Calculated properties

We ran DD-r2SCAN on fluorine in an interstitial position (F(i)) in baddeleyite-type hafnia (total magnetic moment 2 μB for q = +1 and 1 μB for q = 0, metastable configuration at q = +1) (remark: the same atoms are lower as another defect; the host also self-traps holes; from an extrapolated curve; such barriers missed their lab check, and real ones can be far lower) and found that its classical capture barrier from the configuration-coordinate curves (hole capture at charge 0) is 0.04 eV and its Marcus capture barrier (hole capture at charge 0) is 0.04 eV.

We ran HISS on substitutional chromium on the silicon site (Cr(Si)) in β-silicon nitride [P6_3/m] (spin magnetic moments of 2 and 3 μB in charge states 0 and -1, respectively) (remark: from an extrapolated curve; such barriers missed their lab check, and real ones can be far lower) and found that its classical capture barrier from the configuration-coordinate curves (electron capture at charge 0) is 2.45 eV.